Crystal; Symmetry; Case; Theory; Remark; Result
Sc5Bi4Se; I4/mmm, tetragonal; (110) face, 11.7 Å thick layer; optPBE-vdW; doubtful: it includes the strain energy of another functional's geometry; E_surf 0.50 J/m^2
RuInO4; P2/c, monoclinic; -; GGA-PBEsol; "not the ground state; doubtful"; mean atomic volume 11.6 Å³/atom
β-AgAlO2; -; (100) face, 8.0 Å thick layer; GW (G0W0 from PBEsol); -; calculated minimum direct band gap 3.346 eV
V5Si; Cmmm, orthorhombic; (010) face, 6.1 Å thick layer; HSE; -; calculated band gap 0.00 eV
La3Pt2In3; P-62m, hexagonal; -; GGA-PBEsol; -; "lattice parameter a 7.774 Å; lattice constant c 3.895 Å"
Ta7Mo; C2/m; -; rMS-RPBEl; -; mean density of states in a window of roughly ±0.4 eV centred on EF 1.182 states/eV per atom
EuRu2P2; I4/mmm, tetragonal; neutral interstitial boron (B(i)), 25-site supercell; vdW-DF2; -; "mean density of states in a window of roughly ±0.4 eV centred on EF 1.071 states/eV per atom; spin polarization P close to the Fermi level 68.24 %; M_tot per cell 33.85 Bohr magnetons; maximum atom-resolved spin moment 6.499 Bohr magnetons"
LaNi3Zn2; -; (110) film, about 12 Å thick (on the ordered crystal's own axes); HSE; -; mean density of states in a window of roughly ±0.2 eV centred on EF 0.440 states/eV per atom